hydroxylated h-La2O3(0001) with 10.0 OH nm⁻², Cl atom (bonded to Hf, and to La of the surface) of intact adsorbed HfCl4, adsorbed at an areal density of 0.83/nm²
functional: r²SCAN ΔSCF on r²SCAN+rVV10 geometries
remark: not checked against measurements; one of several forms of this termination; the surface is metastable, as it has a lower form; a bond of the surface opens; a little less sure, as it converged slowly
core-level Cl 2p3/2 binding-energy shift (relative to Cl bonded to Hf in gaseous HfCl4): -3.73 eV
final-state (screening) part of the Cl 2p3/2 shift (relative to Cl bonded to Hf in gaseous HfCl4): -1.18 eV

bare Ta(110), Cl atom (bonded to 3 Ta of the surface) of the adsorbed product of the step AlCl3 → AlCl2* + Cl*, coverage 0.81 per nm²
functional: RPBE ΔSCF on r²SCAN+rVV10 geometries
remark: not checked against measurements; the product may have lower forms
core-level Cl 2p3/2 binding-energy shift (relative to Cl bonded to Al in gaseous AlCl3, after adding the adsorbate-free surface's work function): -1.94 eV

Y2O3(111) (bixbyite, hydroxylated, bridging OH: 3.1 nm⁻²), Cl atom (bonded to 2 Y of the surface) of reacted MoO2Cl2 (split into ClMoO2 (on O and Y) and Cl (on Y)), adsorbed at an areal density of 0.52/nm²
functional: PBEsol ΔSCF on r²SCAN+rVV10 geometries
remark: not checked against measurements; other products may be lower
core-level Cl 2p3/2 binding-energy shift (relative to Cl bonded to Mo in gaseous MoO2Cl2): -4.66 eV

bare (010) β-Ga2O3, Cl atom (in Cl2HSi; bonded to Si) of reacted SiHCl3 (split into Cl2HSi (on Ga and O) and Cl (on Ga)), adsorbed at an areal density of 0.73/nm²
functional: PBEsol ΔSCF on r²SCAN+rVV10 geometries
remark: not checked against measurements; the surface is metastable, as it has a lower form; other products may be lower
core-level Cl 2p3/2 binding-energy shift (relative to Cl bonded to Si in gaseous SiHCl3): -0.26 eV

a-SiO2 carrying 2.1 trimethylsilyloxy groups and 2.1 OH per square nanometre, Cl atom (bonded to Si of the surface) of reacted BCl3 (split into CH3BCl2 (with CH3 from the slab, with no bond to the surface) and Cl (on Si)), adsorbed at an areal density of 0.69/nm²
functional: PBEsol ΔSCF on r²SCAN+rVV10 geometries
remark: not checked against measurements; one small patch, and a learned potential made the glass; the surface is metastable, as it has a lower form; other products may be lower
core-level Cl 2p3/2 binding-energy shift (relative to Cl bonded to B in gaseous BCl3): -2.35 eV

a-Al2O3 (7.2 OH/nm²), Cl atom (bonded to Mo; accepting 2 H bonds from O; one of 4 alike) of intact adsorbed MoCl5, adsorbed at an areal density of 0.90/nm²
functional: PBEsol ΔSCF on r²SCAN+rVV10 geometries
remark: not checked against measurements; one small patch, and a learned potential made the glass; the surface is metastable, as it has a lower form
core-level Cl 2p3/2 binding-energy shift (relative to Cl bonded to H in gaseous HCl): -3.66 eV

bare CoSi2(111), ending in a Si-Co-Si trilayer, Cl atom (in Cl2OW; bonded to W) of reacted WOCl4 (split into Cl2OW (on Co and Si), Cl (on Si) and Cl (on Co and Si)), coverage 0.91 per nm²
functional: RPBE ΔSCF on r²SCAN+rVV10 geometries
remark: not checked against measurements; other products may be lower
core-level Cl 2p3/2 binding-energy shift (relative to Cl bonded to W in gaseous WOCl4, after adding the adsorbate-free surface's work function): -2.86 eV

TiN(111), with a full layer of NH in the places of the next N, Cl atom (in ClH2Si; bonded to Si; accepting 2 H bonds from N) of the adsorbed product of the step N-H* + SiH2Cl2 → N-SiH2Cl* + HCl, coverage 1.08 per nm²
functional: RPBE ΔSCF on r²SCAN+rVV10 geometries
remark: not checked against measurements; an idealized termination; the product may have lower forms; the hole is probably overscreened in this small cell
core-level Cl 2p3/2 binding-energy shift (relative to Cl bonded to Si in gaseous SiH2Cl2, after adding the adsorbate-free surface's work function): -3.72 eV

hydroxylated monoclinic HfO2(-111), with 2.3 terminal OH and 2.3 bridging OH per nm², Cl atom (in Cl5W; bonded to W; Cl-W 2.32 Å; one of 2 alike) of reacted WCl6 (split into Cl5W (on Hf and O) and Cl (on Hf)), coverage 0.76 per nm²
functional: PBEsol ΔSCF on r²SCAN+rVV10 geometries
remark: not checked against measurements; other products may be lower; less sure, as electrons probably drifted into a level that the hole pulls down
core-level Cl 2p3/2 binding-energy shift (relative to Cl bonded to W in gaseous WCl6): -1.90 eV

distorted, bare (100) slab of cubic TaN, Cl atom (in Cl4MoO; bonded to Mo, and to Ta of the surface; one of 3 alike) of reacted MoOCl4 (split into Cl4Mo (on N and Ta) and O (on Ta)), adsorbed at an areal density of 0.65/nm²
functional: r²SCAN ΔSCF on r²SCAN+rVV10 geometries
remark: not checked against measurements; the thin slab distorts; the surface is metastable, as it has a lower form; the slab is probably too thin, so it may be 0.4 eV off; other products may be lower
core-level Cl 2p3/2 binding-energy shift (relative to Cl bonded to Mo in gaseous MoOCl4, after adding the adsorbate-free surface's work function): -3.35 eV
initial-state part of the Cl 2p3/2 shift (relative to Cl bonded to Mo in gaseous MoOCl4, after adding the adsorbate-free surface's work function): -1.33 eV
final-state (screening) part of the Cl 2p3/2 shift (relative to Cl bonded to Mo in gaseous MoOCl4, after adding the adsorbate-free surface's work function): -2.02 eV

hydroxyl-covered wurtzite-type ZnO(0001) bearing 5.6 bridge-bonded OH groups per square nanometer, Cl atom (in Cl4Ta; bonded to Ta, and to Zn of the surface) of reacted TaCl5 (split into Cl4Ta (on O and Zn) and Cl (on Zn)), adsorbed at an areal density of 0.92/nm²
functional: r²SCAN ΔSCF on r²SCAN+rVV10 geometries
remark: not checked against measurements; the slab has an unscreened polarization field; other products may be lower
core-level Cl 2p3/2 binding-energy shift (relative to Cl bonded to Ta in gaseous TaCl5, a mean over 5 such atoms): -4.17 eV
initial-state part of the Cl 2p3/2 shift (relative to Cl bonded to Ta in gaseous TaCl5, a mean over 5 such atoms): -3.05 eV
final-state (screening) part of the Cl 2p3/2 shift (relative to Cl bonded to Ta in gaseous TaCl5, a mean over 5 such atoms): -1.12 eV

(OH + H)/Si(100)-(2×1) (one pair per dimer, all OH on one side of the row), Cl atom (bonded to Si of the surface) of reacted PCl3 (split into Cl2P (on Si) and Cl (on Si)), adsorbed at an areal density of 0.85/nm²
functional: PBEsol ΔSCF on r²SCAN+rVV10 geometries
remark: not checked against measurements; the surface is metastable, as it has a lower form; other products may be lower
core-level Cl 2p3/2 binding-energy shift (relative to Cl bonded to P in gaseous PCl3): -2.55 eV